{"compound": "Ag3F2O", "space_group": "C2/m, no. 12", "method": "HSE06", "theoretical bandgap [eV]": 1.27}
{"compound": "CaCo2P2 (calcium cobalt phosphide)", "space_group": "P-3m1, no. 164", "method": "HSE06", "theoretical bandgap [eV]": 0.00}
{"compound": "FrHg3F9 (francium mercury fluoride)", "space_group": "P6/mmm, no. 191", "method": "r²SCAN", "theoretical bandgap [eV]": 0.00}
{"compound": "Ba2H6NiO6", "space_group": "P2_1/c, no. 14", "method": "r²SCAN+U", "theoretical bandgap [eV]": 4.16}
{"compound": "CaLaPuN3 (calcium lanthanum plutonium nitride)", "space_group": "P2_1/m, no. 11", "method": "r²SCAN", "theoretical bandgap [eV]": 0.45}
{"compound": "I7Mn3Se", "space_group": "P3m1, no. 156", "method": "HSE06", "theoretical bandgap [eV]": 0.00}
{"compound": "Rb4H4Te2O10·10H2O", "space_group": "P-1, no. 2", "method": "HSE06", "theoretical bandgap [eV]": 5.20}
{"compound": "LaGaSe2 (lanthanum gallium selenide)", "space_group": "Pmc2_1, no. 26", "method": "r²SCAN+rVV10", "theoretical bandgap [eV]": 0.81}
{"compound": "Nd2O5S2Ti2", "space_group": "I4/mmm, no. 139", "method": "HSE06", "remark": "4f levels left out", "theoretical bandgap [eV]": 2.03}
{"compound": "Mg14CoFeO16", "space_group": "P4/mmm", "method": "r²SCAN+U", "theoretical bandgap [eV]": 2.47}
{"compound": "KTlOsF6", "space_group": "C2", "method": "HSE06", "theoretical bandgap [eV]": 2.25}
{"compound": "Se6TeTi2", "space_group": "C2/m, no. 12", "method": "HSE06", "theoretical bandgap [eV]": 0.41}
{"compound": "Y6PtAu5", "space_group": "Immm", "method": "r²SCAN", "theoretical bandgap [eV]": 0.00}
{"compound": "Cs2BaCeF8 (cesium barium cerium fluoride)", "space_group": "I-4m2, no. 119", "method": "HSE06", "theoretical bandgap [eV]": 4.55}
{"compound": "intermetallic Ni2CuAl", "space_group": "Fm-3m, no. 225", "method": "r²SCAN", "theoretical bandgap [eV]": 0.00}
{"compound": "Sr2Ag2NpS5 (strontium silver neptunium sulfide)", "space_group": "C2/m, no. 12", "method": "HSE06", "theoretical bandgap [eV]": 1.80}
{"compound": "NdCu3Fe4O12 (neodymium copper iron oxide)", "space_group": "Im-3, no. 204", "method": "HSE06", "remark": "4f levels left out", "theoretical bandgap [eV]": 2.11}
{"compound": "ZnNiF4", "space_group": "Cmmm", "method": "HSE06", "theoretical bandgap [eV]": 5.76}
{"compound": "C16H16ClMnN2O3", "space_group": "P21", "method": "HSE06", "theoretical bandgap [eV]": 3.04}
{"compound": "Ba4LaCrTi4O15", "space_group": "Cmmm", "method": "HSE06", "theoretical bandgap [eV]": 2.93}
{"compound": "Cs2KHfOF5", "space_group": "I4mm", "method": "HSE06", "theoretical bandgap [eV]": 6.38}
{"compound": "C14H12F2MnO6", "space_group": "P21/c", "method": "HSE06", "theoretical bandgap [eV]": 3.71}
{"compound": "NdAuO3 (neodymium gold oxide)", "space_group": "Pbcm, no. 57", "method": "HSE06", "remark": "4f levels left out", "theoretical bandgap [eV]": 3.59}
{"compound": "C9H10N2O4", "space_group": "P-1", "method": "HSE06", "theoretical bandgap [eV]": 2.99}